Crystal & Symmetry & Functional & Result & experiment \\
\hline
MoTaB$_2$ & P2$_1$/m & DFT (r2SCAN) & volumetric mass density 11.52 g/cm^3; energy relative to the most stable decomposition products 8 meV/atom; cohesive energy E$_c$ 7.19 eV atom⁻¹; density of states at the Fermi energy 0.33 per eV per atom & - \\
Ta$_2$SrO$_6$ & I4/mmm & DFT (r2SCAN) & volumetric mass density 7.33 g/cm^3; energy relative to the most stable decomposition products 50 meV/atom; cohesive energy E$_c$ 7.11 eV atom⁻¹ & - \\
CsMgSiTe3 & Pbcn & r2SCAN+rVV10 & volumetric mass density 4.25 g/cm^3; energy relative to the most stable decomposition products -11 meV/atom; cohesive energy E$_c$ 3.30 eV atom⁻¹ & - \\
KFeMo2O8 & P-3m1 & r2SCAN+U & volumetric mass density 3.48 g/cm^3; energy relative to the most stable decomposition products -7 meV/atom & KFeMo2O8 (P-3c1): density = 3.48 g/cm³ (X-ray density) \\
Hf$_2$NaN$_3$ & I4/mmm & DFT (r2SCAN) & volumetric mass density 7.84 g/cm^3; cohesive energy E$_c$ 6.27 eV atom⁻¹ & - \\
Be3WN4 & P63mc & DFT (r2SCAN) & volumetric mass density 6.21 g/cm^3; energy relative to the most stable decomposition products -11 meV/atom; cohesive energy E$_c$ 5.79 eV atom⁻¹ & - \\
Lu$_4$Rb$_3$CsO$_8$ & R$\bar{3}$m & DFT (r2SCAN) & volumetric mass density 7.60 g/cm^3; energy relative to the most stable decomposition products 8 meV/atom; cohesive energy E$_c$ 5.61 eV atom⁻¹ & - \\
ZnCu$_3$ZrSr$_2$K & P3m1 & r2SCAN+rVV10 & volumetric mass density 3.90 g/cm^3; energy relative to the most stable decomposition products 47 meV/atom; cohesive energy E$_c$ 3.20 eV atom⁻¹; density of states at the Fermi energy 0.66 per eV per atom & - \\
AlIn$_2$Mg$_4$CuAgLiS$_{10}$ & P2$_1$ & DFT (r2SCAN) & volumetric mass density 3.20 g/cm^3; energy relative to the most stable decomposition products 18 meV/atom; cohesive energy E$_c$ 3.84 eV atom⁻¹ & - \\
Mo$_2$WTa$_2$O$_{14}$ & P1 & r2SCAN+rVV10 & volumetric mass density 6.04 g/cm^3; energy relative to the most stable decomposition products 18 meV/atom; cohesive energy E$_c$ 6.56 eV atom⁻¹ & - \\
Sc$_4$N$_3$Br & P6$_3$/mmc & r2SCAN+rVV10 & volumetric mass density 4.65 g/cm^3; energy relative to the most stable decomposition products 99 meV/atom; cohesive energy E$_c$ 6.03 eV atom⁻¹; density of states at the Fermi energy 0.44 per eV per atom & - \\
Pt$_4$Ir$_2$W$_5$V & I$\bar{4}$m2 & DFT (r2SCAN) & volumetric mass density 19.83 g/cm^3; cohesive energy E$_c$ 7.07 eV atom⁻¹; density of states at the Fermi energy 0.551 per eV per atom & - \\
NbSiP & P4/nmm & DFT (r2SCAN) & volumetric mass density 5.54 g/cm^3; energy relative to the most stable decomposition products 18 meV/atom; cohesive energy E$_c$ 5.54 eV atom⁻¹; density of states at the Fermi energy 0.23 per eV per atom & - \\
MoV$_7$Ni$_8$Sr$_2$Ba$_2$O$_{32}$ & C2 & r2SCAN+U & volumetric mass density 4.95 g/cm^3; energy relative to the most stable decomposition products 22 meV/atom & - \\
SnPbK2Br2Cl4 & P1 & r2SCAN+rVV10 & volumetric mass density 3.71 g/cm^3; energy relative to the most stable decomposition products 34 meV/atom; cohesive energy E$_c$ 3.25 eV atom⁻¹ & - \\
CuFeVB$_6$ & P6$_3$/mmc & DFT (r2SCAN) & volumetric mass density 5.39 g/cm^3; cohesive energy E$_c$ 5.70 eV atom⁻¹; density of states at the Fermi energy 0.327 per eV per atom & - \\